First-principles data

| compound | case | functional | remark | result |
|---|---|---|---|---|
| hydroxyl-terminated wurtzite ZnO(0001) with bridging OH at a surface density of 5.6 nm⁻² | surface Zn atom (bonded to 4 O; 1.3 Å below the adsorbate-free surface's top heavy atom; Zn-O 1.93 to 2.02 Å) beside reacted SiH4 (split into SiH3 (on O) and H (on Zn)), coverage 0.92 × 10¹⁴ cm⁻² | r2SCAN ΔSCF on r2SCAN+rVV10 geometries | its lab check passed, but had no case like this; the slab has an unscreened polarization field; the slab's own field lowers the top's lines by roughly 0.2 eV against the substrate's; its calibration, in a metal, may not carry over; other products may be lower | Zn 2p3/2 core-level binding energy (CLBE, from the surface's pre-adsorption vacuum level, aligned to one measured peak) 1024.10 eV |
| bare Co(0001) | Zn atom (in C2H5Zn; bonded to C, and to 3 Co of the surface) of the adsorbed product of the step ZnEt2 → ZnEt* + Et*, coverage 1.19 per nm² | RPBE ΔSCF on r2SCAN+rVV10 geometries | its lab check passed, but had no case like this; its calibration, in a metal, may not carry over; the product may have lower forms | binding energy of the Zn 2p3/2 photoemission line (zero at the Fermi level, calibrated using one measured line) 1021.13 eV |
| clean m-ZrO2(-111) | Zn atom (bonded to 2 C, and to 2 O of the surface) of intact adsorbed ZnEt2, coverage 0.75 × 10¹⁴ cm⁻² | HSE06 ΔSCF on r2SCAN+rVV10 geometries | its lab check passed, but had no case like this; its calibration, in a metal, may not carry over | Zn 2p3/2 core-level binding energy (CLBE, from the surface's pre-adsorption vacuum level, aligned to one measured peak) 1026.23 eV |